DFT results

Compound & Space group & Method & Average Bader charge of Sr [e] & Average Bader charge of Pd [e] & Average Bader charge of Ge [e] \\
\hline
orthorhombic Ge2 Pd3 Sr1 & Imma, No. 74 & r²SCAN & 1.41 & -0.52 & 0.08 \\